DFT results

| compound | symmetry | case | theory | remark | result |
|---|---|---|---|---|---|
| Cu2La3Ni7 | C2/m, No. 12 | (100) slab, 8.2 Å slab | DFT-LDA | - | near-Fermi-level density of states (DOS, window half-width ≈ 0.2 eV) 0.696 states/eV per atom |
| Al3Cu3Ni | R3m, No. 160 | (11-20) slab, 6.7 Å slab | HSE | - | near-Fermi-level density of states (DOS, window half-width ≈ 0.2 eV) 0.312 states/eV per atom |
| PdNiGeSi | Pmc21 | (010) surface, 5.9 Å film | r²SCAN | - | near-Fermi-level density of states (DOS, window half-width ≈ 0.2 eV) 0.489 states/eV per atom |
| Zr3PdZn2 | P4/mmm | (101) surface, 12.5 Å film | r²SCAN | - | near-Fermi-level density of states (DOS, window half-width ≈ 0.2 eV) 0.788 states/eV per atom |
| AuIn4Rh | - | slab model of the (101) surface, ≈7-Å-thick layer, film plane {111} in the underlying cubic frame, outermost In exchanged for Al | HISS+SOC | doubtful | near-Fermi-level density of states (DOS, window half-width ≈ 0.2 eV) 0.461 states/eV per atom |
| Ni4Pd | - | slab model of the (100) surface, ≈7-Å-thick layer, film plane {211} in the underlying cubic frame, outermost Ni exchanged for Pt | WC | - | near-Fermi-level density of states (DOS, window half-width ≈ 0.2 eV) 1.702 states/eV per atom; spin polarisation in the vicinity of the Fermi level -62.19 %; maximum site-projected spin moment 0.813 μB |
| Cu3Sr | R-3m, No. 166 | (11-20) slab, 8.3 Å slab | rev-vdW-DF2 | - | near-Fermi-level density of states (DOS, window half-width ≈ 0.2 eV) 0.414 states/eV per atom |
| AuCu2Y4Zn | R-3m, No. 166 | (10-10) slab, 7.1 Å slab | HSE | - | near-Fermi-level density of states (DOS, window half-width ≈ 0.2 eV) 0.676 states/eV per atom |
| CoNi2Se4 | C2/m | (001) surface, 10.6 Å film | GGA-PBEsol | - | near-Fermi-level density of states (DOS, window half-width ≈ 0.2 eV) 0.837 states/eV per atom |
| Cu2Pt | - | slab model of the (001) surface, roughly 11 Å in thickness, outermost Cu sites occupied by Fe | r²SCAN | - | near-Fermi-level density of states (DOS, window half-width ≈ 0.2 eV) 0.541 states/eV per atom; spin polarisation in the vicinity of the Fermi level -42.32 %; maximum site-projected spin moment 3.552 μB |
| Ag2AlPd2 | I4/mmm, No. 139 | (110) slab, 6.1 Å slab | GGA-PBEsol | doubtful | near-Fermi-level density of states (DOS, window half-width ≈ 0.2 eV) 0.285 states/eV per atom |
| TiAgAl2 | I-4m2 | (100) surface, 7.8 Å film | PBEsol+SOC | - | near-Fermi-level density of states (DOS, window half-width ≈ 0.2 eV) 1.001 states/eV per atom |
| Fe7Ga3 | C2/m | (100) surface, 12.7 Å film | r2SCAN+rVV10 | - | near-Fermi-level density of states (DOS, window half-width ≈ 0.2 eV) 0.530 states/eV per atom; spin polarisation in the vicinity of the Fermi level -37.97 %; maximum site-projected spin moment 2.982 μB |
| As2CuY2 | - | slab model of the (11-20) surface, approximately 8 Å thick, indexed in the ordered unit cell, with Ag on the outermost Cu sites | r²SCAN | - | near-Fermi-level density of states (DOS, window half-width ≈ 0.2 eV) 0.360 states/eV per atom |
| Se4Ti5 | I4/m, No. 87 | - | DFT-LDA | - | near-Fermi-level density of states (DOS, window half-width ≈ 0.2 eV) 0.759 states/eV per atom |
| Au6AgIn3 | P21/m | (010) surface, 4.6 Å film | optB86b-vdW | - | near-Fermi-level density of states (DOS, window half-width ≈ 0.2 eV) 0.334 states/eV per atom |
| strontium mononitride (SrN) | C2/m, No. 12 | (110) slab, 9.0 Å slab | r2SCAN+rVV10 | - | near-Fermi-level density of states (DOS, window half-width ≈ 0.2 eV) 0.767 states/eV per atom |
| ordered Mg0.8Zn0.2In | P4/mmm, No. 123 | (110) slab, 8.9 Å slab | HSE | - | near-Fermi-level density of states (DOS, window half-width ≈ 0.2 eV) 0.355 states/eV per atom |
| LaO6OsRa2 | Fm-3m, No. 225 | - | PBEsol+SOC | not the ground state | near-Fermi-level density of states (DOS, window half-width ≈ 0.2 eV) 0.263 states/eV per atom; maximum site-projected spin moment 1.630 μB; largest single-atom μ_orb (magnitude) 0.105 μB |
| CuSn2 | Pnma, No. 62 | (100) slab, 10.7 Å slab | r²SCAN | - | near-Fermi-level density of states (DOS, window half-width ≈ 0.2 eV) 0.394 states/eV per atom |
| TiVSn | I4/mmm | (001) surface, 14.3 Å film | GGA-PBEsol | - | near-Fermi-level density of states (DOS, window half-width ≈ 0.2 eV) 0.723 states/eV per atom |
| IrZr | Cmcm, No. 63 | - | DFT-LDA | - | near-Fermi-level density of states (DOS, window half-width ≈ 0.2 eV) 0.387 states/eV per atom |
| Ag4CuS2 | R-3m, No. 166 | (0001) slab, 7.1 Å slab | DFT-LDA | - | near-Fermi-level density of states (DOS, window half-width ≈ 0.2 eV) 0.461 states/eV per atom |
| PtSeTe | P-3m1, No. 164 | free-standing 2D crystal, layer count 3 | vdW-DF-C09 | - | near-Fermi-level density of states (DOS, window half-width ≈ 0.2 eV) 0.322 states/eV per atom |
| FeNi5Pd2 | I4/mmm, No. 139 | (100) slab, 7.3 Å slab | HSE12s | - | near-Fermi-level density of states (DOS, window half-width ≈ 0.2 eV) 0.206 states/eV per atom; spin polarisation in the vicinity of the Fermi level 4.16 %; maximum site-projected spin moment 3.378 μB |
| Ag3Au2Mg2 | C2/m, No. 12 | (100) slab, 13.2 Å slab | r²SCAN | - | near-Fermi-level density of states (DOS, window half-width ≈ 0.2 eV) 0.273 states/eV per atom |
| Fe3Pt | I4/mmm | (100) surface, 9.1 Å film | DFT-LDA | - | near-Fermi-level density of states (DOS, window half-width ≈ 0.2 eV) 1.316 states/eV per atom; spin polarisation in the vicinity of the Fermi level -31.18 %; maximum site-projected spin moment 2.766 μB |
| GaIr2Zn | P4/mmm, No. 123 | (110) slab, 10.6 Å slab | vdW-DF-C09 | doubtful | near-Fermi-level density of states (DOS, window half-width ≈ 0.2 eV) 0.507 states/eV per atom |
| C3NbTaTi2 | R3m, No. 160 | (11-20) slab, 6.2 Å slab | BLYP | - | near-Fermi-level density of states (DOS, window half-width ≈ 0.2 eV) 0.663 states/eV per atom |
| PPdTi | - | slab model of the (001) surface, approximately 11 Å thick, indexed in the ordered unit cell, with V on the outermost Ti sites | SOGGA | - | near-Fermi-level density of states (DOS, window half-width ≈ 0.2 eV) 0.818 states/eV per atom; spin polarisation in the vicinity of the Fermi level 2.43 %; maximum site-projected spin moment 1.706 μB |
| TiMoAl2 | Imm2 | (010) surface, 8.4 Å film | optB88-vdW | - | near-Fermi-level density of states (DOS, window half-width ≈ 0.2 eV) 0.733 states/eV per atom |
| Pt2RuSc3 | - | slab model of the (10-10) surface, ≈12-Å-thick layer, film plane {211} in the underlying cubic frame, outermost Pt exchanged for Ir | vdW-DF-C09 | doubtful | near-Fermi-level density of states (DOS, window half-width ≈ 0.2 eV) 0.603 states/eV per atom |